Calculations on orthorhombic OsCuLa2Si6 (Amm2, #38) with r²SCAN yield a mean bond length at the Os site for 5-fold coordination of 2.375 Å.